Relaxed structures from a DFT study of these cases:
- a layer of atomic O on the Pd(111) surface; 10.1 O atoms/nm²
- subsurface interstitial O under the Pd(111) surface
- inward diffusion of O at the Pd(111) surface
- outward diffusion of O at the Pd(111) surface
- the transition state for diffusion of O into the Pd(111) surface

They can include metastable forms, forms that only their symmetry keeps from distorting, and reference structures, such as a clean host or a free molecule. Many lattices were held, and may come from another functional. Learned potentials proposed many of the starting structures, and made any amorphous part.

A slab (6 O and 54 Pd atoms), relaxed in rev-vdW-DF2 with the first 18 atoms held:
60
Lattice="8.2915 0 0 -4.1457 7.1806 0 0 0 24.8" pbc="T T F"
Pd 0 1.596 5.5
Pd 2.764 1.596 5.5
Pd 5.528 1.596 5.5
Pd -1.382 3.989 5.5
Pd 1.382 3.989 5.5
Pd 4.146 3.989 5.5
Pd -2.764 6.383 5.5
Pd 0 6.383 5.5
Pd 2.764 6.383 5.5
Pd 1.382 0.798 7.757
Pd 4.146 0.798 7.757
Pd 6.91 0.798 7.757
Pd 0 3.191 7.757
Pd 2.764 3.191 7.757
Pd 5.528 3.191 7.757
Pd -1.382 5.585 7.757
Pd 1.382 5.585 7.757
Pd 4.146 5.585 7.757
Pd 2.763 0.004 10.003
Pd -1.382 2.397 10.003
Pd 1.384 2.393 10.003
Pd 4.142 2.392 10.003
Pd -2.761 4.786 10.003
Pd -0.003 4.786 10.003
Pd 2.763 4.791 10.003
Pd 1.384 7.18 10.003
Pd 4.142 7.18 10.003
Pd 0.001 1.597 12.264
Pd 2.765 1.597 12.268
Pd 5.528 1.597 12.264
Pd -1.381 3.991 12.268
Pd 1.383 3.991 12.264
Pd 4.147 3.991 12.264
Pd -2.763 6.384 12.264
Pd 0.001 6.384 12.264
Pd 2.765 6.384 12.268
Pd 1.386 0.801 14.527
Pd 4.146 0.801 14.528
Pd 6.912 0.798 14.528
Pd 0 3.194 14.528
Pd 2.766 3.191 14.528
Pd 5.532 3.195 14.527
Pd -1.38 5.585 14.528
Pd 1.386 5.588 14.527
Pd 4.146 5.588 14.528
Pd 2.767 0.064 16.795
Pd 1.438 2.366 16.794
Pd 4.096 2.366 16.794
Pd -1.379 2.458 16.795
Pd -2.708 4.76 16.794
Pd -0.05 4.76 16.794
Pd 2.767 4.851 16.795
Pd 1.438 7.153 16.795
Pd 4.096 7.153 16.794
O 0.003 1.599 17.952
O 5.531 1.599 17.953
O 1.385 3.993 17.953
O 4.149 3.992 17.952
O -2.761 6.386 17.953
O 0.003 6.386 17.952

A slab (6 O and 54 Pd atoms), relaxed in rev-vdW-DF2 with the first 18 atoms held:
60
Lattice="8.2915 0 0 -4.1457 7.1806 0 0 0 24.8" pbc="T T F"
Pd 0 1.596 5.5
Pd 2.764 1.596 5.5
Pd 5.528 1.596 5.5
Pd -1.382 3.989 5.5
Pd 1.382 3.989 5.5
Pd 4.146 3.989 5.5
Pd -2.764 6.383 5.5
Pd 0 6.383 5.5
Pd 2.764 6.383 5.5
Pd 1.382 0.798 7.757
Pd 4.146 0.798 7.757
Pd 6.91 0.798 7.757
Pd 0 3.191 7.757
Pd 2.764 3.191 7.757
Pd 5.528 3.191 7.757
Pd -1.382 5.585 7.757
Pd 1.382 5.585 7.757
Pd 4.146 5.585 7.757
Pd 0.001 -0.001 10.007
Pd 2.765 -0.001 10.007
Pd 5.529 -0.001 10.007
Pd 1.383 2.388 10.001
Pd 4.147 2.388 10.001
Pd 6.911 2.388 10
Pd -2.763 4.791 9.999
Pd 0.001 4.791 9.999
Pd 2.765 4.791 9.999
Pd -1.379 3.993 12.238
Pd 1.384 3.993 12.238
Pd 4.148 3.993 12.238
Pd 0.002 1.583 12.265
Pd 2.766 1.583 12.265
Pd 5.53 1.583 12.265
Pd -2.761 6.379 12.281
Pd 0.002 6.379 12.281
Pd 2.766 6.379 12.281
Pd 0.004 3.188 14.469
Pd 2.767 3.188 14.468
Pd 5.531 3.188 14.468
Pd 1.386 0.79 14.561
Pd 4.15 0.79 14.561
Pd 6.913 0.79 14.561
Pd -1.378 5.582 14.557
Pd 1.386 5.582 14.557
Pd 4.149 5.582 14.557
Pd 1.386 2.375 16.761
Pd 4.15 2.375 16.761
Pd 6.914 2.375 16.761
Pd -2.76 4.804 16.766
Pd 0.004 4.804 16.766
Pd 2.767 4.804 16.766
Pd -1.378 7.115 16.933
Pd 1.386 7.115 16.933
Pd 4.15 7.115 16.933
O -1.378 4.009 17.95
O 1.386 4.009 17.95
O 4.149 4.009 17.95
O 1.386 0.799 18.045
O 4.149 0.799 18.045
O 6.913 0.799 18.045

A slab (6 O and 54 Pd atoms), relaxed in rev-vdW-DF2 with the first 18 atoms held:
60
Lattice="8.2915 0 0 -4.1457 7.1806 0 0 0 24.8" pbc="T T F"
Pd 0 1.596 5.5
Pd 2.764 1.596 5.5
Pd 5.528 1.596 5.5
Pd -1.382 3.989 5.5
Pd 1.382 3.989 5.5
Pd 4.146 3.989 5.5
Pd -2.764 6.383 5.5
Pd 0 6.383 5.5
Pd 2.764 6.383 5.5
Pd 1.382 0.798 7.757
Pd 4.146 0.798 7.757
Pd 6.91 0.798 7.757
Pd 0 3.191 7.757
Pd 2.764 3.191 7.757
Pd 5.528 3.191 7.757
Pd -1.382 5.585 7.757
Pd 1.382 5.585 7.757
Pd 4.146 5.585 7.757
Pd 0.004 0.004 10.002
Pd 2.756 0.003 10.001
Pd 5.529 0.005 9.99
Pd 1.382 2.386 10.008
Pd 4.141 2.385 10.014
Pd 6.903 2.396 10.011
Pd -0.006 4.782 9.996
Pd 2.766 4.781 9.997
Pd 5.526 4.782 10.011
Pd 1.386 3.967 12.239
Pd -0.017 6.399 12.217
Pd 2.769 6.385 12.22
Pd -0.004 1.592 12.273
Pd 2.758 1.598 12.3
Pd 5.526 1.59 12.281
Pd -1.371 3.994 12.278
Pd 4.14 3.985 12.277
Pd -2.774 6.384 12.268
Pd 1.377 5.593 14.35
Pd 6.892 0.794 14.545
Pd 5.546 3.19 14.517
Pd -1.379 5.6 14.527
Pd 4.119 5.58 14.544
Pd 1.396 0.818 14.563
Pd 4.154 0.825 14.573
Pd 0.003 3.187 14.57
Pd 2.778 3.199 14.614
O 1.163 5.48 16.271
Pd -2.64 4.827 16.707
Pd 4.146 7.091 16.731
Pd 2.741 0.023 16.796
Pd 1.47 2.407 16.921
Pd 4.156 2.435 16.902
Pd -1.287 2.476 16.867
Pd 5.532 0.039 17.123
Pd 2.799 4.83 17.111
O 0.077 1.439 17.954
O 4.359 4.115 18.034
O 5.604 1.723 18.079
Pd -0.412 4.615 18.051
O 1.425 3.886 18.313
O -0.235 6.558 18.265

A slab (6 O and 54 Pd atoms), relaxed in rev-vdW-DF2 with the first 18 atoms held:
60
Lattice="8.2915 0 0 -4.1457 7.1806 0 0 0 24.8" pbc="T T F"
Pd 0 1.596 5.5
Pd 2.764 1.596 5.5
Pd 5.528 1.596 5.5
Pd -1.382 3.989 5.5
Pd 1.382 3.989 5.5
Pd 4.146 3.989 5.5
Pd -2.764 6.383 5.5
Pd 0 6.383 5.5
Pd 2.764 6.383 5.5
Pd 1.382 0.798 7.757
Pd 4.146 0.798 7.757
Pd 6.91 0.798 7.757
Pd 0 3.191 7.757
Pd 2.764 3.191 7.757
Pd 5.528 3.191 7.757
Pd -1.382 5.585 7.757
Pd 1.382 5.585 7.757
Pd 4.146 5.585 7.757
Pd 0.001 0.001 9.999
Pd 2.765 0.005 10.002
Pd 5.53 0.003 9.998
Pd -1.382 2.397 10.003
Pd 1.383 2.395 10.013
Pd 4.142 2.392 10.006
Pd -2.762 4.785 9.998
Pd -0.001 4.788 10.007
Pd 2.764 4.788 10.003
Pd -2.755 6.388 12.249
Pd 0 1.595 12.268
Pd 2.755 1.594 12.281
Pd 5.528 1.592 12.258
Pd -1.372 3.987 12.268
Pd 1.385 3.989 12.28
Pd 4.146 3.988 12.259
Pd 0.007 6.375 12.257
Pd 2.76 6.383 12.251
Pd 4.147 0.769 14.495
Pd 6.826 0.83 14.527
Pd 2.769 3.18 14.545
Pd 5.548 3.178 14.494
Pd 4.146 5.51 14.467
Pd -1.359 5.569 14.535
Pd 1.432 0.837 14.586
Pd 0.004 3.204 14.57
Pd 1.391 5.576 14.568
O 4.099 7.15 15.642
Pd 4.129 2.406 16.701
Pd -2.709 4.8 16.728
Pd 2.697 0.061 16.789
Pd 1.467 2.397 16.841
Pd -1.351 2.451 16.878
Pd -0.031 4.791 16.86
Pd 2.868 4.842 16.85
Pd 5.582 0.009 16.97
O 5.46 1.734 17.995
O 1.443 4.046 17.991
O -0.137 6.425 18.01
O 0.081 1.662 18.079
Pd -3.998 6.938 18.119
O 4.336 5.011 18.267

A slab (6 O and 54 Pd atoms), relaxed in rev-vdW-DF2 with the first 18 atoms held:
60
Lattice="8.2915 0 0 -4.1457 7.1806 0 0 0 24.8" pbc="T T F"
Pd 0 1.596 5.5
Pd 2.764 1.596 5.5
Pd 5.528 1.596 5.5
Pd -1.382 3.989 5.5
Pd 1.382 3.989 5.5
Pd 4.146 3.989 5.5
Pd -2.764 6.383 5.5
Pd 0 6.383 5.5
Pd 2.764 6.383 5.5
Pd 1.382 0.798 7.757
Pd 4.146 0.798 7.757
Pd 6.91 0.798 7.757
Pd 0 3.191 7.757
Pd 2.764 3.191 7.757
Pd 5.528 3.191 7.757
Pd -1.382 5.585 7.757
Pd 1.382 5.585 7.757
Pd 4.146 5.585 7.757
Pd 2.764 0.007 9.991
Pd 5.537 0.002 10.001
Pd 8.284 0.004 10.002
Pd 1.388 2.396 10.019
Pd 4.143 2.391 10.014
Pd 6.909 2.385 9.995
Pd 0.008 4.783 9.995
Pd 2.765 4.789 10.025
Pd 5.523 4.783 9.991
Pd -1.381 3.958 12.201
Pd -2.792 6.392 12.215
Pd 0.028 6.395 12.214
Pd 0.001 1.597 12.272
Pd 2.761 1.6 12.294
Pd 5.528 1.599 12.274
Pd 1.38 3.996 12.311
Pd 4.145 3.988 12.295
Pd 2.763 6.375 12.298
Pd -1.372 5.57 14.272
Pd 4.159 0.821 14.543
Pd 6.899 0.801 14.525
Pd 1.379 0.82 14.552
Pd -0.008 3.206 14.576
Pd 2.76 3.201 14.603
Pd 5.534 3.208 14.568
Pd 1.389 5.587 14.642
Pd 4.135 5.57 14.605
O -1.408 5.563 16.217
Pd 4.139 7.113 16.755
Pd 2.706 0.252 16.885
Pd -1.357 2.449 16.852
Pd 1.399 2.431 16.89
Pd 4.096 2.418 16.877
Pd 1.443 7.17 16.885
Pd 2.728 4.848 16.969
Pd 5.454 4.757 17.175
Pd -0.001 4.713 17.255
O 0.037 1.454 17.987
O 5.543 1.631 18.004
O -0.044 6.584 18.111
O 1.434 3.93 18.232
O 4.051 3.973 18.191

A slab (6 O and 54 Pd atoms), relaxed in rev-vdW-DF2 with the first 18 atoms held:
60
Lattice="8.2915 0 0 -4.1457 7.1806 0 0 0 24.8" pbc="T T F"
Pd 0 1.596 5.5
Pd 2.764 1.596 5.5
Pd 5.528 1.596 5.5
Pd -1.382 3.989 5.5
Pd 1.382 3.989 5.5
Pd 4.146 3.989 5.5
Pd -2.764 6.383 5.5
Pd 0 6.383 5.5
Pd 2.764 6.383 5.5
Pd 1.382 0.798 7.757
Pd 4.146 0.798 7.757
Pd 6.91 0.798 7.757
Pd 0 3.191 7.757
Pd 2.764 3.191 7.757
Pd 5.528 3.191 7.757
Pd -1.382 5.585 7.757
Pd 1.382 5.585 7.757
Pd 4.146 5.585 7.757
Pd 0.002 0.001 10
Pd 2.764 0.002 10.01
Pd 5.528 0.002 10.001
Pd -1.385 2.398 10.002
Pd 1.383 2.394 10.006
Pd 4.143 2.39 9.999
Pd -2.76 4.787 10.002
Pd -0.003 4.788 10.008
Pd 2.762 4.789 10
Pd 4.142 3.987 12.249
Pd 2.763 6.382 12.248
Pd -0.001 1.6 12.258
Pd 2.763 1.607 12.27
Pd 5.525 1.599 12.258
Pd -1.377 3.992 12.275
Pd 1.384 3.989 12.268
Pd -2.761 6.384 12.266
Pd 0.002 6.385 12.273
Pd 1.394 0.808 14.513
Pd 4.15 0.807 14.521
Pd 6.897 0.805 14.507
Pd 5.542 3.178 14.524
Pd -1.376 5.571 14.543
Pd 1.308 5.635 14.531
Pd 4.219 5.629 14.502
Pd 2.771 3.107 14.578
Pd -0.01 3.183 14.56
O 2.77 4.799 15.621
Pd 2.691 0.014 16.745
Pd 4.155 7.123 16.733
Pd 1.458 2.352 16.829
Pd -2.709 4.786 16.783
Pd -1.358 2.415 16.863
Pd 4.089 2.351 16.853
Pd -0.03 4.721 16.897
Pd 1.394 7.123 16.894
O 0.052 1.469 17.98
O 5.54 1.583 18.013
Pd 2.84 5.235 17.968
O -0.155 6.392 17.979
O 1.362 3.924 18.109
O 4.328 3.979 18.082

A slab (6 O and 54 Pd atoms), relaxed in rev-vdW-DF2 with the first 18 atoms held:
60
Lattice="8.2915 0 0 -4.1457 7.1806 0 0 0 24.8" pbc="T T F"
Pd 0 1.596 5.5
Pd 2.764 1.596 5.5
Pd 5.528 1.596 5.5
Pd -1.382 3.989 5.5
Pd 1.382 3.989 5.5
Pd 4.146 3.989 5.5
Pd -2.764 6.383 5.5
Pd 0 6.383 5.5
Pd 2.764 6.383 5.5
Pd 1.382 0.798 7.757
Pd 4.146 0.798 7.757
Pd 6.91 0.798 7.757
Pd 0 3.191 7.757
Pd 2.764 3.191 7.757
Pd 5.528 3.191 7.757
Pd -1.382 5.585 7.757
Pd 1.382 5.585 7.757
Pd 4.146 5.585 7.757
Pd 0 0.002 9.992
Pd 2.773 0.003 9.998
Pd 5.528 0.002 10.001
Pd -1.378 2.395 10.009
Pd 1.386 2.386 10.015
Pd 4.147 2.389 10.007
Pd -2.757 4.782 9.994
Pd 0.002 4.781 10.009
Pd 2.763 4.782 10.003
Pd 4.148 3.966 12.242
Pd -2.746 6.4 12.216
Pd 2.762 6.387 12.235
Pd 0.006 1.597 12.278
Pd 2.769 1.598 12.291
Pd 5.536 1.595 12.268
Pd -1.384 3.988 12.279
Pd 1.389 3.986 12.286
Pd 0.017 6.382 12.257
Pd 4.146 5.599 14.359
Pd 4.162 0.813 14.532
Pd 6.941 0.819 14.537
Pd -1.378 5.592 14.49
Pd 1.392 0.819 14.571
Pd -0.013 3.207 14.56
Pd 2.766 3.183 14.605
Pd 5.533 3.191 14.576
Pd 1.415 5.564 14.561
O 4.452 5.341 16.281
Pd 1.439 7.074 16.702
Pd -1.432 7.166 16.744
Pd -0.143 4.829 16.774
Pd 4.064 2.314 16.915
Pd 1.367 2.36 16.854
Pd 6.8 2.475 16.932
Pd 2.75 4.748 17.088
Pd -4.085 7.097 17.088
O 5.459 1.38 17.976
O -0.048 1.59 18.032
O 1.205 4.007 17.996
Pd -2.597 4.811 18.246
O -1.014 5.919 18.249
O 4.057 3.774 18.328

A slab (6 O and 54 Pd atoms), relaxed in rev-vdW-DF2 with the first 18 atoms held:
60
Lattice="8.2915 0 0 -4.1457 7.1806 0 0 0 24.8" pbc="T T F"
Pd 0 1.596 5.5
Pd 2.764 1.596 5.5
Pd 5.528 1.596 5.5
Pd -1.382 3.989 5.5
Pd 1.382 3.989 5.5
Pd 4.146 3.989 5.5
Pd -2.764 6.383 5.5
Pd 0 6.383 5.5
Pd 2.764 6.383 5.5
Pd 1.382 0.798 7.757
Pd 4.146 0.798 7.757
Pd 6.91 0.798 7.757
Pd 0 3.191 7.757
Pd 2.764 3.191 7.757
Pd 5.528 3.191 7.757
Pd -1.382 5.585 7.757
Pd 1.382 5.585 7.757
Pd 4.146 5.585 7.757
Pd 2.769 0.003 10.025
Pd 5.531 0 10.024
Pd 1.388 2.391 10.007
Pd 4.144 2.385 10.023
Pd 6.903 2.394 10.003
Pd 0 4.79 10.01
Pd 2.78 4.796 9.993
Pd 5.514 4.793 9.99
Pd 4.146 7.158 9.986
Pd -0.005 1.42 12.21
Pd -1.516 4.066 12.232
Pd 1.532 4.078 12.238
Pd 2.761 1.597 12.318
Pd 5.521 1.591 12.304
Pd 4.145 3.994 12.289
Pd -2.773 6.373 12.286
Pd 0.001 6.386 12.309
Pd 2.761 6.377 12.303
O 0.016 3.174 13.06
Pd 1.373 0.815 14.608
Pd 4.14 0.811 14.569
Pd 6.883 0.818 14.616
Pd 5.515 3.183 14.576
Pd -1.389 5.583 14.592
Pd 4.112 5.597 14.576
Pd 2.746 3.184 14.658
Pd 1.352 5.589 14.674
Pd -0.036 3.205 15.043
Pd 2.709 0.037 16.8
Pd -2.709 4.82 16.779
Pd 4.132 7.133 16.8
Pd 4.109 2.389 16.928
Pd 2.75 4.861 16.906
Pd 1.392 7.17 16.926
Pd 1.467 2.327 17.151
Pd -1.393 2.473 17.194
Pd -0.11 4.775 17.17
O 4.24 4.11 18.018
O -0.147 6.518 18.105
O 0.029 1.382 18.153
O 5.439 1.559 18.158
O 1.438 4.032 18.18

A slab (6 O and 54 Pd atoms), relaxed in rev-vdW-DF2 with the first 18 atoms held:
60
Lattice="8.2915 0 0 -4.1457 7.1806 0 0 0 24.8" pbc="T T F"
Pd 0 1.596 5.5
Pd 2.764 1.596 5.5
Pd 5.528 1.596 5.5
Pd -1.382 3.989 5.5
Pd 1.382 3.989 5.5
Pd 4.146 3.989 5.5
Pd -2.764 6.383 5.5
Pd 0 6.383 5.5
Pd 2.764 6.383 5.5
Pd 1.382 0.798 7.757
Pd 4.146 0.798 7.757
Pd 6.91 0.798 7.757
Pd 0 3.191 7.757
Pd 2.764 3.191 7.757
Pd 5.528 3.191 7.757
Pd -1.382 5.585 7.757
Pd 1.382 5.585 7.757
Pd 4.146 5.585 7.757
Pd 0 0.001 10.015
Pd 2.764 0 10.015
Pd 5.533 0.003 10.025
Pd 1.383 2.372 9.971
Pd 4.145 2.388 10.025
Pd 6.905 2.397 10.025
Pd -2.764 4.787 10.016
Pd -0.019 4.797 9.971
Pd 2.782 4.799 9.971
Pd 1.382 3.989 12.08
Pd -0.002 1.596 12.292
Pd 2.769 1.594 12.301
Pd 5.528 1.596 12.311
Pd -1.386 3.986 12.301
Pd 4.146 3.987 12.292
Pd -2.764 6.383 12.286
Pd 0.002 6.385 12.292
Pd 2.764 6.388 12.301
O 1.382 3.989 14.049
Pd 1.388 0.8 14.561
Pd 4.176 0.802 14.617
Pd 6.891 0.822 14.617
Pd 5.516 3.163 14.617
Pd -1.383 5.579 14.561
Pd 4.142 5.589 14.561
Pd -0.21 3.085 14.716
Pd 2.961 3.062 14.716
Pd 1.396 5.819 14.716
Pd 2.712 0.025 16.786
Pd -2.716 4.82 16.786
Pd 4.151 7.122 16.786
Pd 1.471 2.332 16.953
Pd -0.097 4.74 16.953
Pd 2.773 4.894 16.952
Pd 5.563 0.005 17.06
Pd 4.133 2.36 17.06
Pd 6.887 2.421 17.06
O 0.063 1.442 18.055
O 1.382 3.989 18.052
O 4.246 4.121 18.054
O -0.163 6.404 18.055
O 5.528 1.596 18.276

A slab (6 O and 54 Pd atoms), relaxed in rev-vdW-DF2 with the first 18 atoms held:
60
Lattice="8.2915 0 0 -4.1457 7.1806 0 0 0 24.8" pbc="T T F"
Pd 0 1.596 5.5
Pd 2.764 1.596 5.5
Pd 5.528 1.596 5.5
Pd -1.382 3.989 5.5
Pd 1.382 3.989 5.5
Pd 4.146 3.989 5.5
Pd -2.764 6.383 5.5
Pd 0 6.383 5.5
Pd 2.764 6.383 5.5
Pd 1.382 0.798 7.757
Pd 4.146 0.798 7.757
Pd 6.91 0.798 7.757
Pd 0 3.191 7.757
Pd 2.764 3.191 7.757
Pd 5.528 3.191 7.757
Pd -1.382 5.585 7.757
Pd 1.382 5.585 7.757
Pd 4.146 5.585 7.757
Pd 5.534 0.001 10.024
Pd 1.383 2.394 9.991
Pd 4.158 2.395 9.995
Pd 6.898 2.401 10
Pd -0.012 4.798 10
Pd 2.775 4.798 10.001
Pd 5.528 4.785 10.019
Pd -1.378 7.166 9.995
Pd 4.144 7.167 9.999
Pd -0.079 1.549 12.22
Pd 2.829 1.549 12.214
Pd 1.375 4.092 12.218
Pd 5.523 1.598 12.299
Pd -1.384 3.989 12.314
Pd 4.142 3.989 12.303
Pd -2.768 6.367 12.298
Pd -0.002 6.386 12.302
Pd 2.758 6.383 12.318
O 1.385 2.429 13.421
Pd 4.141 0.803 14.587
Pd 6.873 0.798 14.603
Pd 5.516 3.172 14.581
Pd -1.39 5.577 14.591
Pd 4.113 5.587 14.6
Pd 1.36 0.719 14.684
Pd 1.363 5.598 14.663
Pd -0.085 3.231 14.789
Pd 2.819 3.228 14.765
Pd 2.709 0.016 16.848
Pd -2.726 4.814 16.792
Pd 4.12 7.102 16.859
Pd 1.401 7.158 16.946
Pd 1.457 2.324 17.047
Pd -1.4 2.446 16.999
Pd 4.11 2.377 16.995
Pd -0.094 4.777 16.997
Pd 2.763 4.873 16.994
O 0.006 1.448 18.085
O 5.521 1.569 18.14
O 1.364 4 18.115
O 4.254 4.099 18.072
O -0.123 6.441 18.092

A slab (6 O and 54 Pd atoms), relaxed in rev-vdW-DF2 with the first 18 atoms held:
60
Lattice="8.2915 0 0 -4.1457 7.1806 0 0 0 24.8" pbc="T T F"
Pd 0 1.596 5.5
Pd 2.764 1.596 5.5
Pd 5.528 1.596 5.5
Pd -1.382 3.989 5.5
Pd 1.382 3.989 5.5
Pd 4.146 3.989 5.5
Pd -2.764 6.383 5.5
Pd 0 6.383 5.5
Pd 2.764 6.383 5.5
Pd 1.382 0.798 7.757
Pd 4.146 0.798 7.757
Pd 6.91 0.798 7.757
Pd 0 3.191 7.757
Pd 2.764 3.191 7.757
Pd 5.528 3.191 7.757
Pd -1.382 5.585 7.757
Pd 1.382 5.585 7.757
Pd 4.146 5.585 7.757
Pd 2.765 0 10.023
Pd -1.385 2.4 10.002
Pd 1.398 2.404 9.992
Pd 4.126 2.402 9.984
Pd -2.761 4.787 10.022
Pd -0.003 4.787 10.029
Pd 2.76 4.77 9.993
Pd -4.144 7.176 10.006
Pd 1.383 7.179 10.005
Pd 0.147 1.683 12.217
Pd 5.376 1.68 12.214
Pd 2.762 6.215 12.239
Pd 2.759 1.598 12.3
Pd -1.376 3.99 12.311
Pd 1.387 3.984 12.317
Pd 4.131 3.984 12.286
Pd -2.76 6.379 12.303
Pd 0.001 6.379 12.302
O 6.907 0.812 13.056
Pd 1.374 0.779 14.627
Pd 4.166 0.783 14.601
Pd 2.763 3.156 14.606
Pd 5.527 3.167 14.574
Pd -1.376 5.565 14.564
Pd 1.382 5.578 14.635
Pd 4.139 5.581 14.598
Pd -0.016 3.181 14.663
Pd 6.901 0.789 15.017
Pd 2.725 0.005 16.792
Pd -2.689 4.787 16.786
Pd 1.431 2.322 16.91
Pd 4.12 2.348 16.906
Pd -0.064 4.765 16.92
Pd 2.777 4.828 16.855
Pd 4.183 7.048 17.051
Pd -1.359 2.464 17.187
Pd 1.434 7.093 17.201
O 1.401 3.977 18.029
O 4.234 4.07 17.998
O -0.22 6.367 18.115
O 0.113 1.472 18.165
O 5.459 1.613 18.203

A slab (6 O and 54 Pd atoms), relaxed in rev-vdW-DF2 with the first 18 atoms held:
60
Lattice="8.2915 0 0 -4.1457 7.1806 0 0 0 24.8" pbc="T T F"
Pd 0 1.596 5.5
Pd 2.764 1.596 5.5
Pd 5.528 1.596 5.5
Pd -1.382 3.989 5.5
Pd 1.382 3.989 5.5
Pd 4.146 3.989 5.5
Pd -2.764 6.383 5.5
Pd 0 6.383 5.5
Pd 2.764 6.383 5.5
Pd 1.382 0.798 7.757
Pd 4.146 0.798 7.757
Pd 6.91 0.798 7.757
Pd 0 3.191 7.757
Pd 2.764 3.191 7.757
Pd 5.528 3.191 7.757
Pd -1.382 5.585 7.757
Pd 1.382 5.585 7.757
Pd 4.146 5.585 7.757
Pd 0.001 0.001 10.013
Pd 2.766 0.002 10.003
Pd -1.382 2.397 9.994
Pd 1.384 2.395 10.003
Pd 4.143 2.392 9.994
Pd -2.761 4.786 9.994
Pd 0.005 4.79 10.011
Pd 2.765 4.792 10.006
Pd 1.387 7.18 10.006
Pd 5.534 1.594 12.24
Pd -1.37 3.996 12.249
Pd 4.148 3.996 12.24
Pd -0.001 1.601 12.261
Pd 2.765 1.597 12.257
Pd 1.384 4.003 12.28
Pd -2.76 6.38 12.26
Pd 0.013 6.379 12.28
Pd 2.76 6.381 12.291
Pd 1.38 0.798 14.5
Pd 4.154 0.804 14.511
Pd 6.886 0.804 14.54
Pd 0.011 3.227 14.543
Pd 2.773 3.197 14.511
Pd 5.538 3.198 14.451
Pd -1.346 5.577 14.542
Pd 4.139 5.562 14.54
Pd 1.363 5.575 14.656
Pd 2.726 0.037 16.728
Pd 1.394 2.343 16.728
Pd -1.249 2.454 16.741
Pd -2.645 4.872 16.74
Pd 4.077 7.141 16.719
Pd 4.173 2.41 16.788
Pd 2.738 4.804 16.856
Pd 1.383 7.15 16.855
O 5.657 1.634 17.909
O 4.243 4.083 17.909
O 1.25 0.721 17.961
O -1.343 4.012 18.052
O 1.65 3.612 18.199
Pd 0.361 4.995 18.17
O -0.192 6.803 18.198

A slab (6 O and 54 Pd atoms), relaxed in rev-vdW-DF2 with the first 18 atoms held:
60
Lattice="8.2915 0 0 -4.1457 7.1806 0 0 0 24.8" pbc="T T F"
Pd 0 1.596 5.5
Pd 2.764 1.596 5.5
Pd 5.528 1.596 5.5
Pd -1.382 3.989 5.5
Pd 1.382 3.989 5.5
Pd 4.146 3.989 5.5
Pd -2.764 6.383 5.5
Pd 0 6.383 5.5
Pd 2.764 6.383 5.5
Pd 1.382 0.798 7.757
Pd 4.146 0.798 7.757
Pd 6.91 0.798 7.757
Pd 0 3.191 7.757
Pd 2.764 3.191 7.757
Pd 5.528 3.191 7.757
Pd -1.382 5.585 7.757
Pd 1.382 5.585 7.757
Pd 4.146 5.585 7.757
Pd 0.001 0.001 10.003
Pd 2.763 0.002 10.003
Pd -1.382 2.394 10.001
Pd 1.383 2.392 10.003
Pd 4.144 2.393 9.999
Pd -2.763 4.787 10.001
Pd 0 4.788 10.007
Pd 2.764 4.789 10.003
Pd 1.384 7.18 10.003
Pd -0.002 1.596 12.267
Pd 2.764 1.596 12.261
Pd 5.528 1.591 12.251
Pd -1.379 3.991 12.256
Pd 1.381 3.991 12.265
Pd 4.142 3.992 12.251
Pd -2.765 6.381 12.267
Pd 0.001 6.381 12.265
Pd 2.761 6.381 12.269
Pd 1.391 0.803 14.515
Pd 4.143 0.798 14.531
Pd 6.899 0.794 14.531
Pd 0.001 3.198 14.539
Pd 2.763 3.189 14.53
Pd 5.519 3.186 14.476
Pd -1.376 5.582 14.539
Pd 4.138 5.578 14.531
Pd 1.382 5.585 14.556
Pd 4.139 7.176 16.733
Pd 2.716 0.023 16.824
Pd 1.378 2.341 16.825
Pd -1.339 2.358 16.777
Pd 4.09 2.361 16.829
Pd -2.773 4.842 16.777
Pd 0.021 4.799 16.825
Pd 2.766 4.856 16.829
Pd 1.442 7.148 16.829
O -1.396 3.981 17.921
O 5.57 1.57 17.953
O 1.426 3.939 17.984
O 4.145 4.039 17.953
O -0.022 6.446 17.984
O 1.263 0.729 18.069

A slab (6 O and 54 Pd atoms), relaxed in rev-vdW-DF2 with the first 18 atoms held:
60
Lattice="8.2915 0 0 -4.1457 7.1806 0 0 0 24.8" pbc="T T F"
Pd 0 1.596 5.5
Pd 2.764 1.596 5.5
Pd 5.528 1.596 5.5
Pd -1.382 3.989 5.5
Pd 1.382 3.989 5.5
Pd 4.146 3.989 5.5
Pd -2.764 6.383 5.5
Pd 0 6.383 5.5
Pd 2.764 6.383 5.5
Pd 1.382 0.798 7.757
Pd 4.146 0.798 7.757
Pd 6.91 0.798 7.757
Pd 0 3.191 7.757
Pd 2.764 3.191 7.757
Pd 5.528 3.191 7.757
Pd -1.382 5.585 7.757
Pd 1.382 5.585 7.757
Pd 4.146 5.585 7.757
Pd 1.376 2.39 9.98
Pd 4.148 2.395 9.988
Pd 6.902 2.4 9.998
Pd -2.76 4.783 10.003
Pd 0 4.792 10.021
Pd 2.768 4.791 10.005
Pd -1.373 7.174 10.015
Pd 1.387 7.179 10.021
Pd 4.143 7.169 10.001
Pd 2.759 1.526 12.199
Pd -0.066 1.57 12.226
Pd 1.322 4.029 12.233
Pd 5.504 1.593 12.272
Pd -1.406 3.975 12.299
Pd 4.132 3.978 12.269
Pd -2.787 6.331 12.266
Pd -0.007 6.362 12.308
Pd 2.747 6.367 12.317
O 2.045 2.761 13.673
Pd 1.36 0.773 14.476
Pd 6.893 0.823 14.539
Pd 5.492 3.184 14.546
Pd 4.154 0.773 14.556
Pd 4.109 5.55 14.572
Pd -1.38 5.571 14.59
Pd 0.028 3.232 14.668
Pd 1.426 5.597 14.676
Pd 2.918 3.069 15.433
Pd 0.013 0.163 16.698
Pd 2.747 0.302 16.799
Pd -1.314 2.559 16.785
Pd -2.74 4.871 16.758
Pd 5.6 0.171 16.888
Pd -0.047 4.888 16.901
Pd 2.82 5.079 17.248
Pd 3.961 2.503 17.768
O -0.061 6.596 17.96
O 5.796 1.74 18.14
Pd 1.273 2.428 18.058
O 1.282 0.502 18.19
O 1.273 4.322 18.301
O 4.386 4.373 18.294
